Computed values

α-cristobalite SiO2(101) surface with 4.9 single silanol groups/nm², reaction O-W(NtBu)2(NMe2)* + H → O-W(NtBu)2(NMeCH2)* + H2 (hydrogen abstraction by a radical; following O-H* + W(NtBu)2(NMe2)2 → O-W(NtBu)2(NMe2)* + HNMe2; the grafted W is bonded to one O of the surface), 1.63 nm² cell by r²SCAN+rVV10 → highest occupied level of the slab relative to the vacuum level after the reaction and removal of any gaseous product -3.91 eV, slab LUMO energy relative to vacuum after the reaction step (any gaseous product removed) -2.35 eV, change in slab dipole per cell along the outward normal from before to after the step, once any volatile product has left -0.02 e Å